First-principles data

crystal; symmetry; system; functional; remark; result
tetragonal Fe3CoPtNi; P4mm; Al substitutional on Fe (next to 4 Co, 4 Fe and 4 Pt), 16.7% Al-doped; r2SCAN meta-GGA; -; "average DOS within approximately ±0.4 eV of the Fermi level 0.619 states/eV per atom; spin polarization near the Fermi level -57.19 %; net spin magnetic moment per cell 20.8 μB; max. atomic spin moment ms 3.211 μB"
cubic Au3Cu; Pm-3m; Zn substitutional on Cu, substitution level 1/8; SCAN; doubtful: it includes the strain energy of another functional's geometry; energy of substitution -0.4 eV
(110)-oriented tetragonal FeCo3 surface; P4/mmm; 5.3 Å thin film; DFT (PBE); -; total magnetic moment per atom 2.0 Bohr magnetons per atom
InGaNSb; P3m1; (11-20) surface, 7.7 Å film; RPBE+D3; doubtful: it includes the strain energy of another functional's geometry; E_surf 0.2 J/m2
monoclinic W2As3; C2/m; neutral As on the W site (6-fold site), 30-site supercell; DFT (PBEsol); -; average DOS within approximately ±0.4 eV of the Fermi level 0.400 states/eV per atom
rutile germania; P4_2/mnm; neutral O vacancy, 24-site supercell, μ_O at the O-rich limit; SevenNet-l3i5 (machine-learned potential); -; E_form 4.2 eV
1T-titanium diselenide; -; two-dimensional (2D) nanosheet, layer count 1; DFT-LDA; doubtful; electron work function 5.6 eV
SnSiO4; C2221; -; DFT (PBEsol); -; cell volume per atom 16 Å³/atom